orthorhombic PdCo3 (space group Imm2) by EAM (force field) -> compression modulus 178 GPa
tetragonal Mo3W4 (space group I4/mmm) by EAM (force field) -> compression modulus 290 GPa